First-principles data

Q: What does a collision-limit estimate on r2SCAN-D4//PBE0-D3(BJ) give for the gas-phase reaction Zr(NMe2)3(NiPr2) → Zr(NMe2)3 + NiPr2 (remark: not checked against measurements)?
A: The upper-limit estimate of log10(k_∞ / s⁻¹) at T = 200 °C is -17.2, the upper-limit estimate of log10(k_∞ / s⁻¹) at T = 300 °C is -10.7 and the upper-limit estimate of log10(k_∞ / s⁻¹) at T = 400 °C is -6.1.

Task: estimate the rev-vdW-DF2 result for the reaction NH2* → NH* + H* on Ru(0001) (remark: this method missed its lab check).
Answer: barrier height from the adsorbed reactant to the transition state 0.69 eV

Q: What does HISS give for H interstitial close to the Si(001)/Si4O5N2 interface (5.5 Å into the Si from interface 1, bonded to 2 Si at charge +1, bonded to 1 Si at charge -1, Fermi level at the VBM of Si, against H2 molecules) (remark: one site in one model; its depth differs with its charge; not checked against measurements)?
A: The ΔE_f, charge state -1 is 2.75 eV.

Task: estimate the rev-vdW-DF2//r2SCAN+rVV10 result for an inhibitor layer of butanethiol (bound by BuSH + OH* → C4H9S* + H2O) on hydroxylated w-ZnO(0001) with 5.6 bridging OH nm⁻² (simulation cell cross-section 1.44 nm²) (remark: r2SCAN+rVV10 missed its lab check on layers' densities and losses).
Answer: stepwise reaction energy per added molecule for a coverage increase from 4.2 to 4.9 molecules/nm² -1.08 eV and stepwise reaction energy per added molecule for a coverage increase from 4.9 to 5.5 molecules/nm² -0.84 eV

Q: What does a collision-limit estimate on ωB97M(2)//PBE0-D3(BJ) give for the gas-phase reaction TiCl3(OMe) → TiCl2(OMe) + Cl (remark: not checked against measurements)?
A: The upper-limit estimate of log10(k_∞ / s⁻¹) at T = 200 °C is -25.0, the upper-limit estimate of log10(k_∞ / s⁻¹) at T = 300 °C is -17.5 and the upper-limit estimate of log10(k_∞ / s⁻¹) at T = 400 °C is -12.2.

Task: estimate the r2SCAN+rVV10//rev-vdW-DF2 result for CoCl* → Co* + Cl* on Co(0001) (remark: this method puts whole depositions too far uphill).
Answer: energy change of the surface reaction, each species adsorbed on its own -0.17 eV

Q: What does r2SCAN give for an O atom (neighbours Ga at 1.77 Å (which has 3 O), Ga at 1.86 Å (4 O); 2.76 Å from the defect) at an O vacancy (charge +1; the missing O was bonded to 2 Ga and 1 Zn; nearest metals Ga at 1.9 Å, Zn at 2.0 Å, Ga at 2.2 Å, Ga at 3.7 Å and Zn at 3.9 Å) in amorphous oxide with a metal composition of In:Ga:Zn = 1:3:2 (remark: a learned potential made the glass; this form is never the stable one in HSE06)?
A: The site-projected s spin magnetisation (PAW sphere) is 0.004 electrons and the on-site p spin magnetisation within the PAW radius is 0.048 electrons.

Task: estimate the LAK on r2SCAN geometries result for an O atom (bonded to 4 In; 2.29 Å from the defect) at interstitial H (charge -1; as a hydroxyl; nearest metals Zn at 2.2 Å, Zn at 2.3 Å, In at 2.5 Å, In at 2.6 Å and In at 2.7 Å) in a-InGaZnO4 obtained at a quenching rate of 270 K ps⁻¹ (remark: such values missed their lab check; a learned potential made the glass; metals trap two of the electrons, and in HSE06 such forms are almost never as stable as charge +1; includes a lasting rearrangement of the glass).
Answer: C_Q (e²qQ/h) of ¹⁷O 1.99 MHz

Q: What does RPBE + transition-state theory with a kT/h prefactor give for a Si dangling bond (backed by three Si, a model of the Pb1 centre) near the interface of interface model 2 of SiO2 on Si(001) (1.1 Å into the Si from interface 2, total charge 0, reaction: Si-H → H in one of that atom's back bonds) (remark: one path at one site in one model; the bonds that change differ from those named; an end point may not be fully relaxed; more than one step, with one saddle converged; the path dips below its end; the same calculation in HSE06 missed its lab check)?
A: The log10(k_rev/s⁻¹) with zero-point energy correction at 125 °C is 8.6 and the log10(k_rev/s⁻¹) with zero-point energy correction at 400 °C is 10.6.

Task: estimate the RPBE at r2SCAN's lattice result for C on Si's site next to interstitial Co in diamond cubic Si in Fd-3m (charge 0, C2v symmetry) (remark: further local modes may be missing).
Answer: C–Si separation averaged over 4 neighbours of the defect's carbon atom (64-site supercell, single-k-point sampling) 1.996 Å

Q: What does rev-vdW-DF2 give for the CH3C(CH3)NC(CH3)N* fragmentation step giving CH3C(CH3)N* + CH3CN* on a CoSi(100) slab with an Co/Si mixed termination?
A: The N–C distance in the transition state, breaking bond is 1.95 Å, the magnitude of the imaginary frequency at the transition state in the rigid-slab approximation is 244 1/cm, the net adsorbate charge at the transition state from Bader analysis is -1.10 e and the ΔE_ZPE‡ for the forward reaction is -0.05 eV.

Q: What does transition-state theory on r2SCAN-D4//PBE0-D3(BJ) with Lindemann falloff give for the gas-phase reaction cyclo[CH2CH2CH2CH2CH2CH2CHCH] → cyclo[CH2CH2CH2CH2CHCHCHCH] + H2 (remark: the same calculation in ωB97M-V missed its lab check on main-group rates)?
A: The log10 of the rate coefficient in s⁻¹ at 300 °C with N2 as bath gas at 100 Pa is -9.0.

Q: What does r2SCAN give for an O atom (bonded to 2 In and 1 Ga; 1.89 Å from the defect) at interstitial H (charge +1; as a hydroxyl; nearest metals In at 2.4 Å, Ga at 2.6 Å, In at 2.7 Å, In at 2.9 Å and Ga at 3.2 Å) in amorphous In-Ga oxide (In:Ga = 3:1) (remark: such values missed their lab check; a learned potential made the glass)?
A: The C_Q (e²qQ/h) of ¹⁷O is 2.74 MHz and the asymmetry parameter of the nuclear quadrupole interaction is 0.60.

Task: estimate the ωB97M-V//ωB97X-D3(BJ) result for H atom loss from the rearranged gas-phase Ti(O)H2⁺ ion to give Ti(O)H⁺ (remark: not checked against measurements; unsure, as CCSD(T) disagrees).
Answer: dissociation energy D_0 3.32 eV

Task: estimate the r2SCAN+rVV10 result for a (100) slab in vacuum with 4 cation layers cleaved from bulk rock-salt AlN (space group Fm-3m) (pristine surface) (remark: not checked against measurements; the k-mesh can miss a band edge).
Answer: electron affinity E_vac − E_C (bulk E_C, avg. of both faces) -0.75 eV

Q: What does RPBE//rev-vdW-DF2 give for the reaction SiCl2OH* → SiClOH* + Cl* on Mo/Si-terminated tetragonal MoSi2(110) (remark: not checked against measurements)?
A: The energy change of the surface reaction, each species adsorbed on its own is -0.34 eV.

Task: estimate the RPBE + transition-state theory with r2SCAN vibrations result for W in Im-3m, No. 229 (remark: the same calculation in r2SCAN missed its lab check on diffusion in compounds, but not in pure metals).
Answer: activation energy for net-transport (not tracer) diffusion of W at 300 °C 4.87 eV, log10 of the mass-transport (non-tracer) diffusion coefficient of W in cm²/s at 100 °C -67.1, log10 of the mass-transport (non-tracer) diffusion coefficient of W in cm²/s at 300 °C -44.1 and log10 of the mass-transport (non-tracer) diffusion coefficient of W in cm²/s at 400 °C -37.7

Task: estimate the r2SCAN+rVV10 result for a shorted capacitor of wurtzite AlN (0001) between Mo(111) electrodes (8 cation planes thick, bcc Mo strained to fit the film, abrupt single-domain model) (remark: this method missed its lab check; an electrode reconstructed; includes any change in the interface's bonding).
Answer: n-type Schottky barrier for P away from the electrode relative to P toward it 0.03 eV, thick-film-scaled ΔΦ_B for electrons (P away from electrode − P toward electrode) 0.03 eV and screening length λ_eff 0.001 Å

Task: estimate the HSE06-D3(BJ)//r2SCAN+rVV10 result for the etch step (*O)2SiF(OH) + HF(g) + NH3(g) → (*O)2SiF2 + H2O(g) + NH3(g) (HF replacing OH, with NH3 as the proton's relay) on hydroxylated α-quartz SiO2(0001) (9.7 geminal silanols/nm²) (supercell cross-section 1.44 nm²) (remark: not checked against measurements; a lower adsorbed state, with the proton already passed, may exist; a proton is already shared or passed in the adsorbed state).
Answer: co-adsorption energy of the two reactant molecules (negative if bound) -1.22 eV

Task: estimate the RPBE//rev-vdW-DF2 result for the formation of MoON* and HCl* from MoONCl* and H* on the (001) facet of β-Mo2N terminated by both molybdenum and nitrogen (remark: only an estimate, as no saddle converged).
Answer: energy barrier measured from the isolated adsorbed reactants 2.58 eV

Q: What does HSE06 give for Ti on the Si site in beta-Si3N4 (total magnetization (μB): 0 for q = 0, 1 for q = -1) (remark: such barriers missed their lab check, and real ones can be far lower)?
A: The classical electron trapping barrier from configuration-coordinate potential energy curves, defect charge 0 before capture is 0.76 eV and the nonradiative electron capture barrier in the Marcus approximation, charge state 0 before capture is 0.65 eV.

Task: estimate the ωB97M-V//ωB97X-D3(BJ) result for the gas-phase reaction WF6 + Si(NH2)(OSiH3)3 → W(NHSi(OSiH3)3)F5 + HF (second reactant: a molecular model of an amino group on oxide; surface modeled: silicon oxynitride) (remark: not checked against measurements).
Answer: H(TS) − H(separated reactants) at 298 K on the singlet (S = 0) surface 87.1 kJ mol⁻¹

Q: What does r2SCAN give for a Si dangling bond (backed by one Ge, one O and one Si) near the interface of SiO2 on Si0.5Ge0.5(001) strained to Si (0.7 Å into the Si0.5Ge0.5 from interface 2, total charge 0, reaction: Si• + H2O → Si-OH + H) (remark: one path at one site in one model; the released atom ends up bonded, not free; not checked against measurements)?
A: The initial-state energy, E_IS, with the lone neutral dangling bond and H2O in the gas phase as the energy zero is 0.78 eV and the apparent activation energy relative to the separated neutral dangling bond and gas-phase H2O is 0.90 eV.

Task: estimate the PBEsol ΔSCF on r2SCAN+rVV10 geometries result for a Si atom (in C3H9Si; bonded to 3 C, and to O of the surface) of the adsorbed product of the step SiMe3(NMe2) → SiMe3* + NMe2* on (111)-oriented bixbyite In2O3 with a bare surface (adsorbate coverage of 0.56 per nm²) (remark: its lab check passed, but had no case like this; the product may have lower forms).
Answer: Si 2p3/2 core ionization energy (relative to the vacuum level of the surface with no adsorbate, calibrated using one experimental peak) 105.85 eV

Q: What does r2SCAN+rVV10//rev-vdW-DF2 give for the surface reaction Al(CH3CH(CH2)CH3)3I(ads) → Al(CH3CH(CH2)CH3)3(ads) + I(ads) on Al3Ti(110) with Al termination (remark: the same calculation in rev-vdW-DF2 missed its lab check; no saddle was found on the path)?
A: The energy of the highest point on the proposed path relative to the adsorbed reactant is 0.25 eV.

Q: What does r2SCAN+rVV10 give for wurtzite AlN with In on 4.17% of the cation sites (stress-free, one quasi-random Al46In2N48 cell)?
A: The effective coordination number of aluminum is 4.0, the mean bond length around Al is 1.892 Å, the effective coordination number of indium is 4.0, the mean bond length around In is 2.102 Å, the effective coordination number of nitrogen is 3.9 and the mean bond length around N is 1.896 Å.

Task: estimate the HSE06 result for Hf on the Ti site in tetragonal BaTiO3 in P4mm, No. 99 (each chemical potential set to the energy per atom of the pure element) (remark: the perfect host is probably unstable at 0 K; a hybrid suits this metal reservoir poorly; not checked against measurements).
Answer: formation energy (E_F = E_g/2) -1.01 eV, equilibrium charge state for a mid-gap Fermi level 0.00 e and defect formation energy at the valence band maximum (q = 0) -1.01 eV

Q: What does HSE06 give for a vacancy of Hf in monoclinic HfO2 in P21/c (net spin 1 μB at charge -1 and 0 μB at charge -2, in a metastable form at charge -1) (remark: one charge is never the lowest (negative U); such values missed their lab check)?
A: The photoluminescence linewidth at 0 K for recombination of a conduction-band electron with the defect in charge state -1 is 0.53 eV.

Task: estimate the r2SCAN result for zinc- and titanium-codoped wurtzite AlN, with 4.17% and 4.17% of cation sites occupied, respectively (stress-free, Al44Zn2Ti2N48 SQS supercell, one configuration, monodomain) (remark: the same calculation in r2SCAN+rVV10 missed its lab check).
Answer: piezoelectric charge constant d33 5.5 pm/V, piezoelectric charge constant d31 -2.2 pm/V, piezoelectric charge constant d15 -2.4 pm/V and effective piezoelectric coefficient d33,f of a clamped film along c 4.14 pm/V

Q: What does rev-vdW-DF2//r2SCAN+rVV10 give for a full inhibitor layer of (dimethylamino)trimethylsilane (bound by SiMe3(NMe2) → SiC5H14N* + ½ H2) on bare Cu(100) (1.01 nm² cell, 2.0 molecules per nm²) (remark: r2SCAN+rVV10 missed its lab check on layers' densities and losses; the full layer is unfavourable at 200 °C and 100 Pa)?
A: The mean per-molecule reaction energy (ΔE) is -0.07 eV and the reaction energy of putting back the most weakly held molecule is 0.01 eV.

Q: What does ωB97M-V//ωB97X-D3(BJ) give for gaseous WF2Cl2 (name: dichlorodifluorotungsten)?
A: The ΔE for cation relaxation from the neutral equilibrium structure is -0.52 eV and the anion relaxation energy (E_relaxed − E_neutral geometry) is -1.58 eV.

Task: estimate the r2SCAN+rVV10 result for distorted cubic TaN(100), bare, with adsorbed HI (intact molecule, surface coverage 0.65 nm^-2) (remark: the thin slab distorts; the surface is metastable, as it has a lower form; at best metastable, as a reacted form is lower in r2SCAN+rVV10).
Answer: net Bader charge of the adsorbate 0.02 e and change in work function on adsorption (ΔΦ) -0.22 eV